DFT (PBE) predicts that BaY2PdO5 (P4/mbm) has a D_calc of 6.55 g/cm3, a decomposition energy ΔE_d (compound minus competing phases) of 19 meV atom⁻¹ and an atomisation energy per atom of 5.96 eV/atom.
DFT (r2SCAN) gives NiVS2 (P2/c) a D_calc of 4.89 g/cm3 and an atomisation energy per atom of 4.69 eV/atom.
r2SCAN+U+rVV10 predicts that FeCrBr4 (Pc) has a D_calc of 4.53 g/cm3.
DFT (r2SCAN) predicts that double perovskite Sr2MnMoO6 (P21/c) has a D_calc of 5.53 g/cm3, a decomposition energy ΔE_d (compound minus competing phases) of -3 meV atom⁻¹ and an atomisation energy per atom of 5.63 eV/atom. In the lab, Sr2MnMoO6 ((NH4)3FeF6 type, Fm-3m) shows a density of 5.516 g/cm³ (X-ray density).
r2SCAN+U gives NaCoSbO4 (Imma) a D_calc of 5.25 g/cm3 and a decomposition energy ΔE_d (compound minus competing phases) of 117 meV atom⁻¹.
DFT (r2SCAN) gives YTiSi (P4/nmm) a D_calc of 4.41 g/cm3, a decomposition energy ΔE_d (compound minus competing phases) of -34 meV atom⁻¹, an atomisation energy per atom of 5.23 eV/atom and a DOS at E_F of 0.40 per eV per atom.
DFT (r2SCAN) predicts that MnSn (P63/mmc) has a D_calc of 6.93 g/cm3, a decomposition energy ΔE_d (compound minus competing phases) of 64 meV atom⁻¹, an atomisation energy per atom of 3.23 eV/atom and a DOS at E_F of 0.36 per eV per atom.
DFT (r2SCAN) predicts that Ca2Rh4GeSb (Pmn21) has a D_calc of 7.67 g/cm3, a decomposition energy ΔE_d (compound minus competing phases) of 108 meV atom⁻¹, an atomisation energy per atom of 4.66 eV/atom and a DOS at E_F of 0.50 per eV per atom.
r2SCAN+U gives indium manganite (MnInO3) (P63/mmc) a D_calc of 6.22 g/cm3 and a decomposition energy ΔE_d (compound minus competing phases) of 4 meV atom⁻¹.
r2SCAN+U gives Ra2CoPoO6 (Fm-3m) a D_calc of 9.08 g/cm3, a decomposition energy ΔE_d (compound minus competing phases) of 23 meV atom⁻¹ and a DOS at E_F of 0.02 per eV per atom.
DFT (r2SCAN) predicts that Cs2CaTa2O7 (Fmm2) has a D_calc of 6.70 g/cm3, a decomposition energy ΔE_d (compound minus competing phases) of 26 meV atom⁻¹ and an atomisation energy per atom of 6.19 eV/atom.
DFT (PBE) gives Rb2Au3 (Immm) a D_calc of 8.30 g/cm3, a decomposition energy ΔE_d (compound minus competing phases) of -30 meV atom⁻¹, an atomisation energy per atom of 2.44 eV/atom and a DOS at E_F of 0.21 per eV per atom.
DFT (r2SCAN) predicts that Pb2Cu2OF6 (P1) has a D_calc of 6.93 g/cm3 and an atomisation energy per atom of 3.84 eV/atom.
DFT (r2SCAN) gives Cs5Zr2Br2F11 (C2/m) a D_calc of 3.69 g/cm3, a decomposition energy ΔE_d (compound minus competing phases) of 49 meV atom⁻¹ and an atomisation energy per atom of 4.72 eV/atom.
r2SCAN+rVV10 gives CsMn2PO (I4mm) a D_calc of 4.72 g/cm3, a decomposition energy ΔE_d (compound minus competing phases) of 140 meV atom⁻¹ and an atomisation energy per atom of 3.92 eV/atom.
DFT (r2SCAN) gives spinel cadmium aluminate a D_calc of 5.21 g/cm3 and an atomisation energy per atom of 5.50 eV/atom.